Computed values

[SCAN0] Al2Ga2In2SbAs5 (P1, #1): calculated band gap = 1.99 eV
[r2SCAN+SOC] V8Pt (I4/mmm): density of states within about 0.2 eV of the Fermi level = 0.993 states/eV per atom
[PBEsol] Pt6TiHf2Sr3 (Cmmm, #65): formation energy = -0.84 eV per atom
[SevenNet-0 (machine-learned potential)] AlCu6Ge (P-6m2, #187): elastic constant C44 = 21.40 GPa, Poisson's ratio (Hill average) = 0.403, longitudinal speed of sound in a polycrystal = 4.347 km/s, transverse speed of sound in a polycrystal = 1.755 km/s, elastic Debye temperature = 253.9 K
[HSE06] Ca4GeTe5 (I4/mmm): calculated smallest direct gap = 1.515 eV
[PBEsol] ordered Sr0.25Ca0.75O (Pm-3m, #221), biaxial ε_∥ = +1%, (001) plane: energy relative to the unstrained cell = 1.887 meV/atom, mean in-plane stress, positive in tension = 2.261 GPa
[PBEsol] RhInO4 (P21/c): formation energy = -1.02 eV per atom
[HSE06] CsSiS3 (P-1, #2) (remark: doubtful: the cell's symmetry or starting geometry may have kept it from a lower structure): calculated smallest direct gap = 3.498 eV